When ordered Ge0.5Si0.5O2 (space group No. 47) is calculated with CAM-B3LYP, the calculated electronic band gap is 8.52 eV.

When Ca2SnO4 (space group Pbam) (-1.5% biaxial strain in the (001) plane) is calculated with HISS, the calculated electronic band gap is 5.51 eV. In experiments on unstrained Ca2SnO4 (Pbam), the band gap is 5.05 eV.

We ran WC on HgZn7S6Te2 (space group P3m1) and found that its calculated electronic band gap is 0.23 eV.

We ran DD-RSH-CAM on LaSc2H3At6 (space group No. 8) (fixed LaSc2F3At6 cell) and found that its calculated electronic band gap is 3.15 eV.

We ran PBEsol on La2Ni2GeAs (space group P-6m2) and found that its calculated electronic band gap is 0.00 eV.

When ordered In0.5Al0.5As0.25Sb0.75 (space group No. 156) is calculated with HSE06, the calculated electronic band gap is 0.22 eV.

We ran HSE06 on BeHg2MgTe4 (space group No. 82) and found that its calculated electronic band gap is 1.62 eV.

We ran PBEsol on GaAl3AsSb3 (space group R3m) and found that its calculated electronic band gap is 0.19 eV.